compound, method, remark, transition-state energy relative to the adsorbed reactant [eV], transition-state energy relative to the gas-phase reactant [eV]
conversion of the ring species cyclo[CH2CH2CH2CH2CH2]* to cyclo[CH2CH2CH2CH2CH]* with release of H* onto Mo(111), rev-vdW-DF2, this method missed its lab check, 0.33, -0.20